Calculated properties

Task: estimate the GGA-PBE result for Ti4S2Se3Te3 (space group P3m1).
Answer: density of states N(E) averaged over approximately E_F ± 0.4 eV 0.632 states/eV per atom

Task: estimate the r2SCAN+SOC result for tetragonal Y2CoGa8 (space group #123).
Answer: density of states N(E) averaged over approximately E_F ± 0.4 eV 0.324 states/eV per atom

Q: What does GGA-PBE give for rhombohedral Zr2Ti4NbN7 (space group #166) (+1.5% biaxial strain in the (0001) plane)?
A: The density of states N(E) averaged over approximately E_F ± 0.4 eV is 0.415 states/eV per atom, the elastic strain energy is 6.515 meV atom⁻¹ and the average in-plane normal stress (+ tensile, − compressive) is 6.624 GPa.

Q: What does LDA give for CoAuSe4 (space group P21/c) (+2% biaxial strain in the (001) plane, other dimensions held)?
A: The density of states N(E) averaged over approximately E_F ± 0.4 eV is 0.577 states/eV per atom.

Q: What does optB88-vdW give for Mo4SeTe7 (space group Pm)?
A: The density of states N(E) averaged over approximately E_F ± 0.4 eV is 0.370 states/eV per atom.

Q: What does PBE+D3(BJ) give for monoclinic In2GaTe2S2 (space group #6) (+2% uniaxial strain along [100])?
A: The density of states N(E) averaged over approximately E_F ± 0.4 eV is 0.268 states/eV per atom, the elastic strain energy is 1.136 meV atom⁻¹ and the uniaxial stress (+ tensile, − compressive) is 0.683 GPa.

Task: estimate the GGA-PBEsol result for KCo2Hg9 (space group P6/mmm).
Answer: density of states N(E) averaged over approximately E_F ± 0.4 eV 0.716 states/eV per atom, DOS spin polarization near E_F -56.34 % and largest local magnetic moment (spin contribution) 1.364 μB

Q: What does LDA give for Ru2Pd5Ge2Si2 (space group P3m1)?
A: The density of states N(E) averaged over approximately E_F ± 0.4 eV is 0.500 states/eV per atom.

Task: estimate the GGA-PBE result for tetragonal CuGe2Zn3O6 (space group #99) (remark: doubtful).
Answer: density of states N(E) averaged over approximately E_F ± 0.4 eV 0.154 states/eV per atom

Q: What does GFN1-xTB (tight binding) give for monoclinic TaWMo2Se8 (space group #8) (+2.25% uniaxial strain along [010], other dimensions held)?
A: The density of states N(E) averaged over approximately E_F ± 0.4 eV is 0.310 states/eV per atom, the elastic strain energy is 4.460 meV atom⁻¹ and the uniaxial stress (+ tensile, − compressive) is 3.123 GPa.

Task: estimate the optB88-vdW result for trigonal ZrMoN2 (space group #164) (P-3m1 order with 62% unlike pairs).
Answer: density of states N(E) averaged over approximately E_F ± 0.4 eV 0.418 states/eV per atom

Q: What does GGA-PBEsol give for η-MgZn2 (remark: doubtful)?
A: The density of states N(E) averaged over approximately E_F ± 0.4 eV is 0.278 states/eV per atom.

Task: estimate the GGA-PBEsol result for monoclinic Ru2PdNiSi8 (space group #10).
Answer: density of states N(E) averaged over approximately E_F ± 0.4 eV 0.358 states/eV per atom

Q: What does PW91 give for W2TiVO8 (space group Pmmm) (-1.5% biaxial strain in the (001) plane) (remark: doubtful)?
A: The density of states N(E) averaged over approximately E_F ± 0.4 eV is 0.577 states/eV per atom.

Task: estimate the GGA-PBEsol result for cubic CdNi2O4 (space group #227) (on the lattice of ZnNi2O4) (remark: doubtful: the average over energy may be far from the value at the Fermi level itself, and can even change the other way).
Answer: density of states N(E) averaged over approximately E_F ± 0.4 eV 0.533 states/eV per atom and DOS spin polarization near E_F 73.27 %

Q: What does GGA-PBEsol give for rutile-type tungsten dioxide (remark: doubtful)?
A: The density of states N(E) averaged over approximately E_F ± 0.4 eV is 0.240 states/eV per atom.